Calculated properties

compound & space group & case & method & remark & result \\
\hline
Mg$_4$Ag$_5$Sn & No. 123 & (110) surface, 4.8 Å slab & MVS & - & near-Fermi-level density of states (DOS, window half-width ≈ 0.2 eV) 0.347 states/eV per atom \\
ruthenium dioxide (RuO$_2$) & No. 205 & silver replacing ruthenium, 1 of 8 replaced & LAK & doubtful: it includes the strain energy of another functional's geometry & ΔE$_{sub}$ 3.36 eV \\
BaPdI4O12 & P1 & Sn substituting for I (site 3 of 4), 25% Sn & DFT-LDA & - & total magnetization of the cell 1 Bohr magnetons; highest spin magnetic moment among all atomic sites 0.403 Bohr magnetons \\
MgMnBi$_2$S$_4$Cl$_2$ & No. 12 & - & HSE06 hybrid DFT & not the ground state & formation enthalpy -1.02 eV atom⁻¹ \\
Sc2BiSbTe6 & Pm & sheet, 2 layers & DFT-LDA & doubtful & ionisation energy 5.97 eV \\
HfPtAl & No. 189 & cobalt replacing platinum (next to 3 Al and 6 Hf), 1 of 9 replaced & rMS-RPBEl & doubtful: it includes the strain energy of another functional's geometry & ΔE$_{sub}$ 1.61 eV \\
half-Heusler NiMnSb & - & (110) surface, 4.1 Å slab & DFT-LDA & - & workfunction 4.42 eV \\
Sc$_5$Co$_4$Cu & No. 123 & (110) surface, 6.5 Å slab & HSE06 hybrid DFT & - & calculated bandgap 0.00 eV \\
TaNb$_4$ & No. 87 & - & HSE06 hybrid DFT & - & near-Fermi-level density of states (DOS, window half-width ≈ 0.4 eV) 1.171 states/eV per atom \\
Zr4AuAs & P4/mcc & Sc substituting for Zr, 1 in 16 & r²SCAN+D3(BJ) & - & near-Fermi-level density of states (DOS, window half-width ≈ 0.4 eV) 0.753 states/eV per atom \\
CuSbSnS$_4$ & No. 74 & - & HISS & - & near-Fermi-level density of states (DOS, window half-width ≈ 0.4 eV) 0.058 states/eV per atom \\
RhTeBr & No. 12 & - & HSE06+D3 & - & calculated minimum direct band gap 1.561 eV \\
La$_4$Ir$_3$Ga & No. 25 & cobalt replacing iridium (site 2 of 3), 1 of 12 replaced & r2SCAN meta-GGA & - & near-Fermi-level density of states (DOS, window half-width ≈ 0.4 eV) 0.619 states/eV per atom \\
In4AlP2Sb3 & C2 & (100) surface, 14.6 Å film & PET-MAD-S 1.6 (machine-learned potential) & - & surface energy σ 0.76 J/m² \\
h-boron nitride & - & nanosheet, 1L & HSE06 hybrid DFT & - & ionisation energy 6.57 eV \\
Y3Ru2In & P4/mmm & Zn substituting for In, 1 in 4 & r2SCAN meta-GGA & - & ΔE$_{sub}$ 0.60 eV \\